DFT results

Task: estimate the ωB97X-D3(BJ) result for gaseous BH3(OMe2)⁺ (doublet, cation of: (dimethyl ether)trihydridoboron).
Answer: shortest B-H distance (center to ligand) 1.181 Å, longest B-H distance (center to ligand) 1.276 Å, B-O distance 1.452 Å, smallest H-B-H angle 63 degrees, largest H-B-H angle 121 degrees and smallest H-B-O angle 112 degrees

Q: What does ωB97X-D3(BJ) give for gaseous BH2(SiMe3)⁺ (doublet, rearranged, cation of: (trimethylsilyl)borane)?
A: The shortest B-H distance is 1.189 Å and the B-Si distance is 2.045 Å.